First-principles data

When YPdAs (Pnma) is calculated with the RPA on formation and cohesion (on PBEsol's orbitals), the atomisation energy per atom within the random phase approximation (RPA) is 4.79 eV/atom. When rhombohedral lithium tin silicide (Li8SnSi) (R3m, rhombohedral) is calculated with the RPA on formation and cohesion (on r²SCAN's orbitals), the atomisation energy per atom within the random phase approximation (RPA) is 2.20 eV/atom.